bare TiN(100), reaction Co(CO)3(NO) → Co(CO)2(NO)* + CO*, 1.16 nm² cell, gas at 10 Pa | transition-state theory on rev-vdW-DF2//r2SCAN+rVV10 (remark: this method missed its lab check on sticking probabilities; from a constrained structure, not a true saddle; its electronic state is in doubt; the adsorbed molecule has a nearly broken bond; with estimated vibrations) | log10 of the rate constant of the reaction from the adsorbed state in s⁻¹ (250 °C) 6.7
amorphous HfO2 with 6.7 OH per nm², tetrakis(dimethylamido)hafnium adsorbed on a full inhibitor layer of p-toluidine (bound by toluidine + OH* → C7H8N* + H2O; 4.2 per nm²), 1.19 nm² cell | r2SCAN+rVV10 (remark: one patch of a glass that a learned potential made) | shortest distance from the molecule's H to an inhibitor's H 2.16 Å | height of the precursor's Hf above the undisturbed layer's top heavy atom 3.1 Å | net Bader charge of the adsorbed molecule 0.01 e
clean cobalt (0001) surface, reaction Ru(EtCp)(dmpd) → C14H19Ru* + H* (by C-H scission; Ru(EtCp)(dmpd) = (2,4-dimethylpentadienyl)(ethylcyclopentadienyl)ruthenium), 0.84 nm² surface unit cell | rev-vdW-DF2//r2SCAN+rVV10 (remark: r2SCAN+rVV10 missed its lab check on barriers; a lower, reacted state exists; crowded by its periodic images; the saddle may be that of another motion) | activation barrier (from the adsorbed state) 0.59 eV
amorphous SiO2 with 4.1 OH per nm², reaction O-[C3H9Si]* + Co(iPr-amd)2 → O-Co(iPr-amd)* + [C3H9Si]iPr-amd (Co(iPr-amd)2 = bis(N,N'-diisopropylacetamidinato)cobalt) at a full inhibitor layer of (dimethylamino)trimethylsilane (bound by SiMe3(NMe2) + H* → SiC3H9* + C2H7N; 2.8 per nm²), 1.45 nm² cell, gas at 10 Pa | transition-state theory on optB88-vdW//r2SCAN+rVV10 (remark: not checked against measurements; a higher saddle may lie on the way; from a constrained structure, not a true saddle; one patch of a glass that a learned potential made; the slab has a lower form; with estimated vibrations) | log10 of the rate constant of the reaction from the adsorbed state in s⁻¹ (250 °C) -20.5
bare W(110), reaction W-[C4H11Si]* + HfCl4 → W-HfCl3* + [C4H11Si]Cl at a full inhibitor layer of butylsilane (bound by SiH3(nBu) → SiC4H11* + ½ H2; 4.7 per nm²), 1.48 nm² cell, gas at 10 Pa | transition-state theory on r2SCAN+rVV10 (remark: not checked against measurements; from a constrained structure, not a true saddle; with estimated vibrations) | log10 of the prefactor of the reaction from the adsorbed state in s⁻¹ (250 °C) 11.3 | log10 of the rate constant of the reaction from the adsorbed state in s⁻¹ (250 °C) -18.3
clean ruthenium (0001) surface, reaction C3H8ClSi* + H2O → SiMe3Cl + OH* at a full inhibitor layer of chlorotrimethylsilane (bound by SiMe3Cl → SiC3H8Cl* + ½ H2; 2.5 per nm²), 1.57 nm² surface unit cell | RPBE//r2SCAN+rVV10 (remark: r2SCAN+rVV10 missed its lab check on layers' densities and losses; other bonds change too; some of the layer's molecules broke further as it was packed) | reaction energy (from the separated reactants to the adsorbed products) -0.49 eV | reaction energy (from the separated reactants to the separated products) -1.15 eV | desorption energy of the gaseous product -0.66 eV
wz-CoO(0001) with 5.7 bridging OH nm⁻², as a model of the native oxide on cobalt, reaction Ru(tmm)(CO)3 → C7H5O3Ru* + H* (by C-H scission, and then H2O leaves to the gas; Ru(tmm)(CO)3 = tricarbonyl(trimethylenemethane)ruthenium) at a full inhibitor layer of aniline (bound by aniline + OH* → C6H6N* + H2O; 3.6 per nm²), less one molecule per cell,, 1.40 nm² surface unit cell | HSE06-D3(BJ)//r2SCAN+rVV10 (remark: not checked against measurements; other bonds change too) | reaction energy (from the separated reactants to the adsorbed products) 0.37 eV | reaction energy (from the separated reactants to the separated products) 0.97 eV
bare Cu(110), reaction [C4H9S]* + HfCl4 → Cl* + [C4H9S]HfCl3 at a full inhibitor layer of butanethiol (bound by BuSH → C4H9S* + ½ H2; 5.6 per nm²), 1.08 nm² cell | optB88-vdW//r2SCAN+rVV10 (remark: not checked against measurements; from a constrained structure, not a true saddle; the top may be a constrained point on the way into the layer) | transition-state energy (relative to the separated reactants) 1.44 eV
clean molybdenum (110) surface, reaction [C7H5O2]* + MoO2Cl2 → Cl* + [C7H5O2]MoO2Cl* at a full inhibitor layer of benzoic acid (bound by PhCOOH → C7H5O2* + ½ H2; 2.0 per nm²), in-plane cell area 1.54 nm², pressure of the gas 10 Pa | transition-state theory on rev-vdW-DF2//r2SCAN+rVV10 (remark: not checked against measurements; a lower path may exist; from a constrained structure, not a true saddle; the product can fall back, so it assumes a further step that takes 1 s; the top may be a constrained point on the way into the layer; with estimated vibrations) | log10 of the net rate per site in s⁻¹, ignoring competing reactions (250 °C) -10.2 | log10 of the net rate per site in s⁻¹, ignoring competing reactions (400 °C) -8.3 | log10 of the net rate per site in s⁻¹, ignoring competing reactions (550 °C) -9.2